## the gas-phase ligand exchange SiCl(CH3)3 + GeH4 → SiHCl(CH3)2 + GeH3CH3
transition-state theory with Eckart tunneling on PBE0-D3(BJ)//ωB97X-D3(BJ) results
remark: not checked against measurements
log₁₀ of the second-order rate constant (cm³ molecule⁻¹ s⁻¹) in the infinite-pressure limit at 100 °C: -56.3
log₁₀ of the second-order rate constant (cm³ molecule⁻¹ s⁻¹) in the infinite-pressure limit at 200 °C: -47.3
log₁₀ of the second-order rate constant (cm³ molecule⁻¹ s⁻¹) in the infinite-pressure limit at 300 °C: -41.4
log₁₀ of the second-order rate constant (cm³ molecule⁻¹ s⁻¹) in the infinite-pressure limit at 400 °C: -37.3

## gas-phase reaction RuCl₂(CO)₃ + N₂H₄ → Ru(NH₂NH)Cl(CO)₃ + HCl
transition-state theory with Eckart tunneling on CCSD(T)//ωB97X-D3(BJ) results
remark: the same calculation in ωB97M-V missed its lab check on rates; overstated, as the saddle lies below the reactants; the pair may be trapped as a complex; its basis overbinds saddles with such heavy atoms, so the barrier is probably too low
log₁₀ of the second-order rate constant (cm³ molecule⁻¹ s⁻¹) in the infinite-pressure limit at 100 °C: -11.5
log₁₀ of the second-order rate constant (cm³ molecule⁻¹ s⁻¹) in the infinite-pressure limit at 200 °C: -12.2
log₁₀ of the second-order rate constant (cm³ molecule⁻¹ s⁻¹) in the infinite-pressure limit at 300 °C: -12.6
log₁₀ of the second-order rate constant (cm³ molecule⁻¹ s⁻¹) in the infinite-pressure limit at 400 °C: -12.9

## the gas-phase protolysis WBr5 + HI → WBr4I + HBr
transition-state theory with Eckart tunneling on ωB97M-V//ωB97X-D3(BJ) results
remark: this method missed its lab check on rates; strong spin-orbit coupling is left out
log₁₀ of the second-order rate constant (cm³ molecule⁻¹ s⁻¹) in the infinite-pressure limit at 100 °C: -17.6
log₁₀ of the second-order rate constant (cm³ molecule⁻¹ s⁻¹) in the infinite-pressure limit at 200 °C: -16.8
log₁₀ of the second-order rate constant (cm³ molecule⁻¹ s⁻¹) in the infinite-pressure limit at 300 °C: -16.3
log₁₀ of the second-order rate constant (cm³ molecule⁻¹ s⁻¹) in the infinite-pressure limit at 400 °C: -15.9

## gas-phase ligand-exchange reaction RhCl₃ + GeH₄ → RhHCl₂ + GeH₃Cl
transition-state theory with Eckart tunneling on r²SCAN-D4//ωB97X-D3(BJ) results
remark: not checked against measurements; in ωB97M-V at 300 °C it's limited by collisions, so only an upper bound; a ground state's spin is unsure; needs a change of spin, so may be far slower; another path, which needs no crossing of spins, may set the rate; overstated, as the saddle lies below the reactants
decadic logarithm of the infinite-pressure rate coefficient in cm³ s⁻¹ molecule⁻¹ for the triplet route at 100 °C: -9.5
decadic logarithm of the infinite-pressure rate coefficient in cm³ s⁻¹ molecule⁻¹ for the triplet route at 200 °C: -9.5
decadic logarithm of the infinite-pressure rate coefficient in cm³ s⁻¹ molecule⁻¹ for the triplet route at 300 °C: -9.4
decadic logarithm of the infinite-pressure rate coefficient in cm³ s⁻¹ molecule⁻¹ for the triplet route at 400 °C: -9.4